DFT results

Cd2SnBr6 (C2/m) was studied in HSE06+D3, where its cell length a equals 17.49 Å, its b-axis lattice constant equals 4.112 Å, its unit-cell edge length c equals 8.152 Å, its ρ equals 4.741 g/cm3, its mean nearest-neighbor separation equals 2.811 Å and its interaxial angle β in the conventional cell equals 100.5 degrees.
neptunium dodecaboride (Fm-3m, no. 225) was studied in DFT (PBEsol), where its cell length a equals 7.413 Å.
Zn substituting for Cu (next to 6 Cu and 6 Ni) in CoNiCu2 (P-6m2) (25% Zn) was studied in DFT (r2SCAN), where its cell length a equals 2.503 Å, its unit-cell edge length c equals 16.61 Å, its mean distance between the dopant and its 12 nearest neighbours equals 2.504 Å and its volume change per atom equals 1.730 %.
Au substituting for Cu in RaCuB2O5 (C2) (1 in 6) was studied in DFT (r2SCAN), where its cell length a equals 6.582 Å, its b-axis lattice constant equals 9.264 Å, its unit-cell edge length c equals 4.184 Å, its mean distance between the dopant and its 4 nearest neighbours equals 2.145 Å and its volume change per atom equals 1.325 %.
Substitutional N on the C site (site 4 of 6) in Sn<sub>3</sub>Si<sub>5</sub>C<sub>6</sub>Ge<sub>2</sub> (P1, no. 1) (1 in 12) was studied in DFT (PBEsol), where its cell length a equals 3.315 Å, its b-axis lattice constant equals 6.162 Å, its unit-cell edge length c equals 11.87 Å, its mean distance between the dopant and its 4 nearest neighbours equals 2.101 Å and its volume change per atom equals 0.070 %.
Within DFT (PBEsol), TaRuCo<sub>2</sub> (I4/mmm, no. 139) is found to have a cell length a of 3.691 Å, a unit-cell edge length c of 7.376 Å, a ρ of 13.22 g/cm3, a mean nearest-neighbor separation of 2.609 Å and a shortest nearest-neighbor distance of 2.609 Å.
Within DFT (r2SCAN), a sheet of HfTa2TiSe8 is found to have a cell length a of 3.582 Å, a b-axis lattice constant of 12.45 Å and a thickness d from the bottommost to the topmost atom of 3.239 Å.
V<sub>4</sub>AgS<sub>8</sub> (I-4m2, no. 119) was studied in DFT (r2SCAN), where its cell length a equals 6.880 Å, its unit-cell edge length c equals 9.720 Å, its ρ equals 4.101 g/cm3, its mean nearest-neighbor separation equals 2.328 Å and its shortest nearest-neighbor distance equals 2.297 Å.
Au substituting for Fe (site 2 of 2) in MnFe6Ga (P-6m2) (1 in 18) was studied in DFT (PBEsol) (remark: doubtful), where its cell length a equals 5.057 Å, its unit-cell edge length c equals 4.067 Å, its mean distance between the dopant and its 12 nearest neighbours equals 2.581 Å and its volume change per atom equals 4.497 %.
Mn<sub>2</sub>FeGa (P4/mmm, no. 123) was studied in DFT (PBEsol), where its cell length a equals 3.816 Å and its unit-cell edge length c equals 3.181 Å.
Substitutional Ge on the Ga site in InGa<sub>2</sub>Al<sub>3</sub>P<sub>6</sub> (P-4m2, no. 115) (1 in 4) was studied in DFT (r2SCAN), where its cell length a equals 3.936 Å, its unit-cell edge length c equals 16.52 Å, its mean distance between the dopant and its 4 nearest neighbours equals 2.401 Å and its volume change per atom equals 0.335 %.
Within DFT (r2SCAN), substitutional Ni on the Cu site (site 4 of 4) in Co<sub>2</sub>PtCu<sub>4</sub>Al<sub>3</sub> (P3m1, no. 156) (1 in 12) is found to have a cell length a of 4.054 Å, a unit-cell edge length c of 9.982 Å, a mean distance between the dopant and its 11 nearest neighbours of 2.649 Å and a volume change per atom of -0.563 %.
Ca<sub>2</sub>MgIn<sub>6</sub> (P-3m1, no. 164) was studied in DFT (r2SCAN), where its cell length a equals 6.422 Å, its unit-cell edge length c equals 6.659 Å, its ρ equals 5.540 g/cm3, its mean nearest-neighbor separation equals 3.040 Å and its shortest nearest-neighbor distance equals 2.917 Å.
Ge<sub>2</sub>SnTe<sub>4</sub> (C2/m, no. 12) was studied in DFT (r2SCAN), where its cell length a equals 15.97 Å, its b-axis lattice constant equals 4.107 Å, its unit-cell edge length c equals 7.261 Å, its ρ equals 6.033 g/cm3, its mean nearest-neighbor separation equals 2.905 Å and its interaxial angle β in the conventional cell equals 116.5 degrees.
polonium(IV) oxide (Fm-3m, no. 225) was studied in DFT (r2SCAN), where its cell length a equals 5.453 Å, its ρ equals 9.873 g/cm3, its mean nearest-neighbor separation equals 2.361 Å and its O–neighbour distance averaged over the 4 closest atoms equals 2.361 Å. Experiment gives it a = 5.637 Å (fluorite type) and a density of 8.9 g/cm³ (cubic, 298 K).
vanadium(IV) oxide (Cmcm, no. 63) was studied in DFT (r2SCAN), where its cell length a equals 5.610 Å, its b-axis lattice constant equals 8.282 Å, its unit-cell edge length c equals 6.091 Å, its ρ equals 3.893 g/cm3, its mean nearest-neighbor separation equals 1.760 Å and its V–neighbour distance averaged over the 4 closest atoms equals 1.861 Å. Experiment gives VO2 (P21/c) a density of 4.65 g/cm³ (specific gravity).